reaction Ru(dmbd)(CO)3* → Ru(CO)3* + dmbd* on Ru(0001) precovered with 0.6 dmbd per nm², 1.59 nm² cell, dmbd: 2,3-dimethylbutadiene by harmonic transition-state theory on rev-vdW-DF2 (remark: this method missed its lab check on clean surfaces' barriers; a ligand is bound by another atom than usual; DFT didn't follow the whole path; may be too fast, as any rise to the separated fragments isn't counted) -> log10 of the forward rate constant in s⁻¹ at 200 °C -1.0, log10 of the forward rate constant in s⁻¹ at 300 °C 1.5, log10 of the forward rate constant in s⁻¹ at 400 °C 3.3
wz-AlN with a cation-site B concentration of 8.33%, cell relaxed to zero stress, single Al$_{44}$B$_{4}$N$_{48}$ SQS, all units switched together via the layered hexagonal phase by DFT (PBEsol) (remark: the same calculation in r2SCAN+rVV10 missed its lab check; real films switch at far lower fields) -> forward-switching intrinsic E$_{c}$, from the steepest gradient of the energy–polarization path 29.8 MV/cm, E$_{c}$ (intrinsic, max. path slope, backward) 29.8 MV/cm
hydroxylated α-Al$_{2}$O$_{3}$(0001) with 15.3 bridging OH/nm², after adsorption of 1.5 HCl/nm², A = 1.37 nm² per surface cell by r2SCAN+rVV10 -> q_H from Bader charge analysis, averaged over added H with 1 O in the first coordination shell 0.59 e, average H-O distance for added H with 1 bonded O neighbors 1.087 Å
isolated neutral Si–Se diatomic system, pair energy minus the sum of the isolated-atom energies, lowest state found by scalar-relativistic ωB97M-V (remark: not checked against measurements) -> interaction energy ΔE$_{int}$ at 1.1 Å 53.48 eV, interaction energy ΔE$_{int}$ at 1.2 Å 34.04 eV, interaction energy ΔE$_{int}$ at 1.3 Å 20.29 eV, interaction energy ΔE$_{int}$ at 1.4 Å 10.72 eV, interaction energy ΔE$_{int}$ at 1.5 Å 4.223 eV, interaction energy ΔE$_{int}$ at 1.6 Å -0.049 eV
a-In–Ga–Zn–O with cation ratio In:Ga:Zn = 1:1:2, O atom (bonded to 1 Ga and 3 Zn; 3.28 Å from the defect) at interstitial H (charge -1; as H on metal; nearest metals Zn at 1.5 Å, In at 2.0 Å, In at 3.3 Å, Zn at 3.6 Å and In at 3.7 Å) by r2SCAN meta-GGA (remark: not checked against measurements; a learned potential made the glass; usually not the lowest form at this charge; includes a lasting rearrangement of the glass; without the cell's charged background, about 0.2 eV higher per unit of positive charge; with the core hole its sign may differ) -> initial-state O 1s core-level shift (CLS) from the mean O binding energy in the defect-free film 0.01 eV, initial-state ΔBE(O 1s) vs. the same atom without the defect 0.18 eV
TiO$_{2}$ [P4$_{2}$/mnm, no. 136], slip by [100] on (001), cut between adjacent atomic planes with a spacing of 1.48 Å by HSE06 on r2SCAN geometries (remark: not checked against measurements; the crystal is soft or unstable, so it depends on the cell's height; the crystal came apart on this path, so it's no barrier to slip) -> unstable stacking energy, atoms relaxed only perpendicular to the fault plane 3252 mJ/m²
4H-SiC [P6$_{3}$mc, no. 186], B in an interstitial position (B$_{i}$), total magnetic moment 1 μB for q = 0 and 0 μB for q = -1 by r2SCAN meta-GGA (remark: one charge is never the lowest (negative U); such barriers missed their lab check, and real ones can be far lower) -> electron capture barrier E$_{b}$ (classical, CCD, initial charge state q = 0) 0.01 eV, nonradiative electron capture barrier in the Marcus approximation, charge state 0 before capture 0.00 eV, classical hole trapping barrier from configuration-coordinate potential energy curves, defect charge -1 before capture 2.25 eV, Marcus barrier for valence-band hole capture by the -1 charge state 0.44 eV
β-Si3N4(0001) with 6.0 NH2 and 6.0 NH per nm², band of the rock of NH2 bonded to two Si (one mode per cell) at the reacting site before the step N-MoF5* + N2H4 → N-MoF4(NHNH2)* + HF (earlier: MoF6 binds at N-H and loses F as HF; one surface proton had also moved), 1.5 nm² cell by r2SCAN+rVV10 (remark: not checked against measurements; less sure, as it couples to atoms that were held) -> surface-normal component of the infrared intensity per cell 1.7 km/mol